At the MS2 level, rock-salt hafnium monocarbide [Fm-3m, cubic] shows a density of electronic states g(E) within roughly 0.4 eV on either side of the Fermi level of 0.139 states/eV per atom.